Computed values

formula & space group & system & method & remark & result \\
\hline
HfZrO4 & Cmmm & W on Hf's site & r2SCAN meta-GGA & the spin is unsure & no. of unpaired e⁻ (charge +2) 0.0; no. of unpaired e⁻ (charge +1) 1; no. of unpaired e⁻ (charge 0) 2; no. of unpaired e⁻ (charge -1) 3; W site-projected magnetic moment inside the PAW augmentation sphere, defect charge +1 0.86 μ_B; W site-projected magnetic moment inside the PAW augmentation sphere, defect charge 0 1.66 μ_B \\
rhombohedral aluminum fluoride & - & Cl-on-F substitution ($\mathrm{Cl_{F}}$) & r2SCAN meta-GGA & - & no. of unpaired e⁻ (charge +2) 0.0; no. of unpaired e⁻ (charge +1) 1; no. of unpaired e⁻ (charge 0) 0.0; Cl site-projected magnetic moment inside the PAW augmentation sphere, defect charge +1 0.63 μ_B \\